Computed values

PBEsol predicts that InGaAs2 (100) in P-4m2, tetragonal (d_slab = 10.4 Å) has an electron affinity (EA) of 4.2 eV.
HSE12 gives the (100) surface of Al2S3 in C2/m (14.9 Å film) an electron affinity (EA) of 4.0 eV.
HSEsol predicts that α-V2O5 (100) in Pmmn, orthorhombic (d_slab = 3.5 Å) has an electron affinity (EA) of 4.8 eV. Experimentally, V2O5 (Pmmn) has an electron affinity of 6.46 eV.
HSE06+D3 gives a sheet of ZrPtSSe3 in Pm, monoclinic (1 monolayer) (remark: doubtful) an electron affinity (EA) of 4.6 eV.
HSE06 gives HfFe4Ge6 (001) in I-42m, tetragonal (d_slab = 13.0 Å) an electron affinity (EA) of 4.7 eV.
HISS predicts that a sheet of Ga6Te5Se (remark: doubtful) has an electron affinity (EA) of 3.3 eV.
PBEsol+D3(BJ) predicts that trirutile-type MgBi2O6 (001) (d_slab = 14.7 Å) has an electron affinity (EA) of 6.6 eV.
PBEsol+D3(BJ) gives a sheet of AlPSiS in P3m1 (3 layers) (remark: doubtful) an electron affinity (EA) of 5.8 eV.
PBEsol predicts that BaMgS2 (100) in Pmmn, orthorhombic (d_slab = 12.5 Å) has an electron affinity (EA) of 2.1 eV.
HSE06 predicts that Ca2AsH (100) in P4/nmm, tetragonal (d_slab = 10.9 Å) has an electron affinity (EA) of 1.5 eV.
LDA predicts that a sheet of Li2HfCl6 has an electron affinity (EA) of 4.2 eV.
LDA gives CdHgS2 (11-20) in P3m1, trigonal (d_slab = 10.4 Å) an electron affinity (EA) of 4.7 eV.
r²SCAN predicts that Rb2ReCl6 (111) in Fm-3m, cubic (d_slab = 5.7 Å) (remark: not the ground state) has an electron affinity (EA) of 3.8 eV.
HISS predicts that a (100) film of GdVO4 (around 7 angstroms thick, outermost oxygen swapped out for selenium) has an electron affinity (EA) of 4.3 eV.
HSEsol predicts that Mn2ZrWO8 (010) in Cmmm, orthorhombic (d_slab = 10.5 Å) (remark: not the ground state) has an electron affinity (EA) of 5.3 eV.
N12-SX predicts that the (100) surface of Ba2InO3Br in P4/nmm (6.4 Å film) has an electron affinity (EA) of 2.6 eV.
r²SCAN gives Ca2AuO2Br (11-20) in R-3m, rhombohedral (d_slab = 3.8 Å) an electron affinity (EA) of 1.5 eV.
HSE06 predicts that TlHF2 (100) in I4/mcm, tetragonal (d_slab = 14.6 Å) has an electron affinity (EA) of 2.8 eV.
r²SCAN gives Ca2CrNbO6 (010) in P21/c, monoclinic (d_slab = 8.2 Å) (remark: not the ground state) an electron affinity (EA) of 3.6 eV.
HSE06 gives Ge2SeTe (010) in Cm, monoclinic (d_slab = 10.1 Å) an electron affinity (EA) of 4.0 eV.
TASK gives Ga5AlN3Sb3 (010) in Cm, monoclinic (d_slab = 11.1 Å) an electron affinity (EA) of 3.4 eV.
r²SCAN predicts that a sheet of CuBiSeTe has an electron affinity (EA) of 4.6 eV.
HSE06 gives SrW2O6 (010) in C2/m, monoclinic (d_slab = 4.4 Å) an electron affinity (EA) of 3.3 eV.
LDA predicts that a sheet of Pb3CdSSe3 (remark: doubtful) has an electron affinity (EA) of 3.9 eV.